We ran Boltzmann equation in r2SCAN on Gd3MgO (Pm-3m) and found that its fraction of the phonon thermal conductivity carried by interband tunneling at room temperature (r2SCAN BTE) is 1.11 % and its mean phonon Γ/ω at room temperature (r2SCAN BTE) is 1.12 %.